Task: estimate the r²SCAN+D4 result for bismuth monoselenide (space group R3m, rhombohedral).
Answer: calculated density 8.02 g/cc, ΔE vs. competing phases 57 meV atom⁻¹ and N(E_F) 0.28 per eV per atom
In the lab, BiSe (nevskite, P-3m1) shows a density of 8.31 g/cm³ (from X-ray cell).